First-principles data

Formula	Symmetry	observed	Theory	K0 [GPa]
MoCoRh5Ga	Pmmm	-	PBEsol	272
TiNbMo4	F-43m	-	PBEsol	224
Hf3Ti3Fe4Ni2	I4/mmm	-	PET-OMat-S (machine-learned potential)	156
In2Ga3P3As2	R3m	-	PBEsol	69
CaHgO2	P6_3/mmc	-	vdW-DF2	67
Pt2AuCu	P4/mmm	-	PBEsol	227
Sr2PtAu3	R-3m	-	MACE-MPA-0 (machine-learned potential)	64
MgHfZn	I4mm	-	PBEsol	78
CuInSn2O6	R3	-	PBEsol	131
AuCoS2	P6_3/mmc	-	PET-MAD-S 1.6 (machine-learned potential)	109
Tl2SbBi	I-42d	-	PET-MAD-S 1.6 (machine-learned potential)	37
Sc2TiGeC	P4/mmm	-	MACE-MPA-0 (machine-learned potential)	103
Ta4FeCo	I422	-	HSE06	237
Ti2CuPdGa2	P-6m2	-	PET-OMAD-S (machine-learned potential)	133
Li2CoSnS4	I-42m	-	PBEsol	46
MgCdZn2Se4	R3m	-	PBEsol	56
Hg3Zn3S5Se	P3m1	-	PET-OMAD-S (machine-learned potential)	63
CaCdAgIn	F-43m	-	PBEsol	56
TiAu2Sn	P4/mmm	-	PBEsol	140
In2Ga3BP6	Pmm2	-	GFN1-xTB (tight binding)	82
Sc4InAl	P-6m2	-	BEEF-vdW	68
ZrSeH2	R3m	-	MACE-MPA-0 (machine-learned potential)	84
NbRhPtPd	I-4m2	-	PBEsol	263
YScIrZn	F-43m	-	MACE-MPA-0 (machine-learned potential)	99
CaPbSO6	P312	-	PET-MAD-S 1.6 (machine-learned potential)	111
CdZn3S3Te	P3m1	-	PET-OMAD-S+D3(BJ) (machine-learned potential)	66
CaYRu2Si2	P4mm	-	PBEsol	93
zinc-blende ZnS	-	bulk modulus 76 GPa (zincblende)	PET-MAD-S 1.6 (machine-learned potential)	75
GaN	Cmc21	GaN (hexagonal, P63mc): bulk modulus 188 GPa	PBEsol	188
HfTa2WC4	Pmm2	-	PET-OMAD-S (machine-learned potential)	296
Sc3CoAl3Ga2	P-62m	-	MACE-MPA-0 (machine-learned potential)	95
VIrCo	P63/mmc	-	MACE-MPA-0 (machine-learned potential)	264